DFT results

compound; symmetry; system; functional; remark; result
rutile (O2Ti); -; +0.75% biaxial strain in the (001) plane; MACE-MPA-0+D3(BJ) (machine-learned potential); -; "E_strain 1.261 meV atom⁻¹; average in-plane stress (tensile positive) 2.547 GPa"
rhombohedral Cd3Mg4S4Se3; R3m, no. 160; +2.4% biaxial strain in the (11-20) plane; PBEsol; -; "E_strain 7.253 meV atom⁻¹; average in-plane stress (tensile positive) 2.035 GPa"
orthorhombic Mo2W; Fmmm, no. 69; +2% uniaxial strain along [001], other dimensions held; PBEsol; doubtful; E_strain 8.151 meV atom⁻¹
monoclinic O8Ta3V; P2/m, no. 10; -2% biaxial strain in the (001) plane; CHGNet 0.3.0 (machine-learned potential); -; "E_strain 3.121 meV atom⁻¹; average in-plane stress (tensile positive) -2.028 GPa"
monoclinic In2S2Se; Cc, no. 9; -4.5% biaxial strain in the (001) plane; PET-MAD-S 1.6 (machine-learned potential); -; "E_strain 44.21 meV atom⁻¹; average in-plane stress (tensile positive) -6.998 GPa"
tetragonal MoNi; P4/mmm, no. 123; +1.6% biaxial strain in the (001) plane, other dimensions held; MACE-MPA-0 (machine-learned potential); -; "E_strain 10.45 meV atom⁻¹; average in-plane stress (tensile positive) 7.588 GPa"
layered CoLiO2; -; +4.5% uniaxial strain along [0001]; SevenNet-0 (machine-learned potential); -; "E_strain 5.320 meV atom⁻¹; longitudinal stress in uniaxial tension (+) or compression (−) 4.834 GPa"
hexagonal MgS; P6_3mc, no. 186; -1% biaxial strain in the (0001) plane; PBEsol; -; "E_strain 1.408 meV atom⁻¹; average in-plane stress (tensile positive) -1.008 GPa"
rhombohedral C2GeSi; R3m, no. 160; -1% biaxial strain in the (11-20) plane; PET-OMAD-S (machine-learned potential); -; "E_strain 3.407 meV atom⁻¹; average in-plane stress (tensile positive) -4.964 GPa"
alpha-OSn; -; +2.4% biaxial strain in the (001) plane, other dimensions held; optB88-vdW; -; "E_strain 10.41 meV atom⁻¹; average in-plane stress (tensile positive) 3.406 GPa"
monoclinic GeSi; Cm, no. 8; -3% biaxial strain in the (010) plane, other dimensions held; PET-MAD-S 1.6 (machine-learned potential); -; "E_strain 24.08 meV atom⁻¹; average in-plane stress (tensile positive) -6.499 GPa"
hexagonal SSe3W2; P-6m2, no. 187; -3% uniaxial strain along [11-20]; PBE+D3(BJ); -; "E_strain 11.96 meV atom⁻¹; longitudinal stress in uniaxial tension (+) or compression (−) -6.904 GPa"
phenacite-type Ge3N4; -; +0.75% uniaxial strain along [1-100]; PBEsol; -; "E_strain 0.438 meV atom⁻¹; longitudinal stress in uniaxial tension (+) or compression (−) 1.589 GPa"
rhombohedral HgSeTeZn; R3m, no. 160; -3% uniaxial strain along [0001], other dimensions held; MACE-MPA-0 (machine-learned potential); -; "E_strain 6.326 meV atom⁻¹; longitudinal stress in uniaxial tension (+) or compression (−) -2.252 GPa"
Sc5GaN6; C2/m; +1.5% shear strain between [001] and [010]; SevenNet-0 (machine-learned potential); -; "E_strain 0.803 meV atom⁻¹; shearing stress 1.537 GPa"
Se2W; -; two-dimensional (2D) nanosheet, +6% uniaxial strain in its plane, at right angles to a shortest lattice vector, other dimensions held; PET-OMAD-S (machine-learned potential); -; "E_strain 39.17 meV atom⁻¹; σ2D (uniaxial, tensile positive) 6.081 N/m"
Ba2ZrSnO6; Fm-3m; +0.75% uniaxial strain along [111]; rigid-ion Morse (force field); -; "E_strain 0.573 meV atom⁻¹; longitudinal stress in uniaxial tension (+) or compression (−) 1.699 GPa"
monoclinic CaNa2O4Sn; C2/m, no. 12; +1.6% biaxial strain in the (010) plane, other dimensions held; LDA; doubtful: it includes the strain energy of another functional's geometry; E_strain 12.20 meV atom⁻¹
InGaAs2; Cm; -3% biaxial strain in the (001) plane, other dimensions held; PBEsol; doubtful; E_strain 22.77 meV atom⁻¹
tetragonal GeSi2Sn; P-4m2, no. 115; +1% biaxial strain in the (110) plane, other dimensions held; LDA; -; "E_strain 2.386 meV atom⁻¹; average in-plane stress (tensile positive) 1.626 GPa"
HfTiZr2O8; P-1; +3% biaxial strain in the (001) plane, other dimensions held; MACE-MPA-0 (machine-learned potential); -; "E_strain 28.14 meV atom⁻¹; average in-plane stress (tensile positive) 11.26 GPa"
orthorhombic GeS2; Ibam, no. 72; -1.2% biaxial strain in the (001) plane; PET-OMat-S+D3(BJ) (machine-learned potential); doubtful: it relaxed to a cell whose proportions differ from the given one's by over 8%; "E_strain 1.029 meV atom⁻¹; average in-plane stress (tensile positive) -0.580 GPa"
beta-Si3N4; P63/m; -1.6% biaxial strain in the (0001) plane; GFN1-xTB (tight binding); -; "E_strain 7.526 meV atom⁻¹; average in-plane stress (tensile positive) -6.734 GPa"
CdCl2; -; two-dimensional (2D) nanosheet, +2% biaxial strain in its plane; PW91; -; "E_strain 3.521 meV atom⁻¹; mean in-plane 2D stress (positive = tensile) 0.736 N/m"